We ran DFT-r2SCAN on the (Y<sub>Zr</sub>–Si<sub>Zr</sub>) defect complex in monoclinic zirconium dioxide (P2<sub>1</sub>/c) (q = -1) (remark: such values missed their lab check) and found that its O 1s initial-state CLS (binding-energy scale, perfect-crystal reference) of one atom at a distance of 0.5 Å from the defect centre is -0.01 eV, its O 1s initial-state CLS (binding-energy scale, perfect-crystal reference) of one atom at a distance of 2.6 Å from the defect centre is -0.41 eV, its initial-state O 1s BE shift vs. pristine bulk (one atom at 2.7 Å from the defect center, lower-valued of 2 distinct environments there) is -0.05 eV, its initial-state O 1s core-level binding energy shift relative to the pristine crystal for an atom 2.7 Å from the defect center (higher value of 2 inequivalent site types at that distance) is 0.37 eV, its initial-state O 1s core-level binding energy shift relative to pristine bulk for an atom 2.9 Å from the defect center (3rd highest value among 3 inequivalent site types at that distance) is -0.78 eV and its O 1s BE(defective) − BE(pristine), initial state only, single atom, 2nd highest value of 3 kinds of site at 2.9 Å from the defect centre is -0.47 eV.